Computed values

[BEEF-vdW] orthorhombic intermetallic Al2Ir (Pmmm): volume = 14.5 Å³/atom
[PET-OMAD-S (machine-learned potential)] orthorhombic intermetallic Zr3Pd5AuAl3 (Imm2): volume = 16.5 Å³/atom
[PET-MAD-S 1.6 (machine-learned potential)] rhombohedral ordered Hg0.6Zn0.4Te (R3m): shear modulus (Hill average) = 15.76 GPa, Young's modulus (Hill average) = 41.99 GPa, elastic constant C11 = 64.85 GPa, elastic constant C12 = 29.60 GPa, elastic constant C13 = 27.17 GPa, elastic constant C33 = 79.22 GPa
[RPA@r²SCAN] LiTaOsGe (F-43m): energy of formation = -0.36 eV/atom
[PBEsol] BaMgGa (P4/nmm), on the lattice of BaMgSi: phonon-limited resistivity at 300 K = 63.9 μΩ cm
[PET-OMat-S (machine-learned potential)] CuZn2AlTe4 (I-42m) (remark: without LO-TO splitting): top optical phonon = 294 cm-1
[HISS] tetragonal intermetallic BaCdIn3 (I-4m2): calculated band gap = 0.00 eV
[PBEsol] tetragonal ordered Sr0.8Ca0.2Te (I4/mmm): elastic Debye temperature = 216.4 K
[PBEsol] In5As4P (Imm2): bulk modulus = 58 GPa
[HSE06+D3] monoclinic ordered W0.5Mo0.5Se2 (Cm), at 2 gigapascals: volume = 19.3 Å³/atom
[r²SCAN] tetragonal intermetallic Fe8Al (I4/mmm) (remark: without LO-TO splitting): top optical phonon = 327 cm-1
[GLLB-SC] wurtzite BeTe: calculated band gap = 3.43 eV; vs experimental value: BeTe (F-43m): band gap 2.8 eV (indirect)